Computed values

An O atom (bonded to 2 In and 1 Ga; 3.08 Å from the defect) at interstitial H (charge +1; as a hydroxyl; nearest metals Zn at 2.5 Å, In at 2.6 Å, Ga at 3.0 Å, In at 3.0 Å and In at 3.2 Å) in amorphous InGaZnO4 was studied in r2SCAN meta-GGA (remark: such values missed their lab check; a learned potential made the glass; includes a lasting rearrangement of the glass), where its ¹⁷O NMR quadrupolar coupling parameter C_Q equals 4.50 MHz and its ηQ equals 0.85.